Simulation summary

WMoTe$_{2}$S$_{2}$, isolated sheet, both in-plane lattice constants changed by +4.8%; GGA-PBE; calculated band gap 0.0 eV
Sr$_{2}$ZrSnO$_{6}$ [Fm$\bar{3}$m], lattice fixed to that of Sr$_{2}$TiSnO$_{6}$; GGA-PBEsol; calculated band gap 5.0 eV
trirutile Al$_{2}$TeO$_{6}$; HSE06@PBE; calculated band gap 3.6 eV
Li2ClBr [R-3m]; GW (G₀W₀@PBE); calculated band gap 7.4 eV
RbTlBi2O4 [C2]; HSE06@PBE; calculated band gap 3.1 eV
yttrium scandium aluminum oxide (YScAl2O6) [P-3m1], constrained to the YLuAl2O6 lattice; r²SCAN; calculated band gap 4.3 eV
Al$_{2}$GaP$_{2}$As [Cm]; AM05; calculated band gap 1.4 eV
KHF2 [I4/mcm], -0.75% uniaxial strain along [100]; HSE06@PBE; calculated band gap 9.8 eV